Calculated properties

Compound	Space group	Case	Method	Remark	Energy relative to the P3m1 structure [meV/atom]
4H-SiC	-	starting from P63mc structure 2	MEAM (force field)	-	2.19
tetragonal ordered CdSe$_{0.5}$Te$_{0.5}$	P-4m2	-	PBE	-	-4.14
Ga2AsBi	P-4m2	-	r2SCAN+D3(BJ)	doubtful: it includes the strain energy of another functional's geometry	-22.80
cubic ReRu	Pm-3m	-	RPBE	doubtful: it includes the strain energy of another functional's geometry	604.8
SiSn	F-43m	-	WC	-	20.07
tetragonal ordered AlP$_{0.5}$As$_{0.5}$	P-4m2	-	PBE+D3	doubtful: it includes the strain energy of another functional's geometry	-2.26
tetragonal ordered ZnS$_{0.5}$Se$_{0.5}$	P-4m2	-	r²SCAN	-	-4.04
tetragonal ZrNbN$_{2}$	P4/mmm	-	PBE	doubtful: it includes the strain energy of another functional's geometry	-420.8
rock-salt ZnS	Fm-3m	-	PBE+D3(BJ)	doubtful: it includes the strain energy of another functional's geometry	249.1
wurtzite SiGe	P63mc	-	r²SCAN	-	1.53
CuPt-ordered InGaSb2	R3m	-	PBE+D3(BJ)	doubtful: it includes the strain energy of another functional's geometry	-1.97
TiNb	Cmmm	-	PET-OMat-S (machine-learned potential)	-	-111.0
cubic perovskite LaScO$_{3}$	Pm-3m	-	PBEsol	doubtful	0.05
rhombohedral NaNbO$_{2}$	R-3m	-	PW91	doubtful: it includes the strain energy of another functional's geometry	-373.7
2H-CuAlO$_{2}$	P6$_{3}$/mmc	-	PBEsol	-	-473.1
6H-GeC	P6$_{3}$mc	initial structure: P63mc	PBEsol	-	-0.44
CoZnO2	R-3m	started as C2/m	SCAN	doubtful: it includes the strain energy of another functional's geometry	75.76
tetragonal ordered PbS$_{0.5}$Te$_{0.5}$	P4/mmm	-	PBEsol	-	14.50
rhombohedral CuIn	R-3m	-	PET-MAD-S 1.6 (machine-learned potential)	-	-72.51
tetragonal ordered InP$_{0.5}$As$_{0.5}$	P-4m2	-	PW91	-	-8.04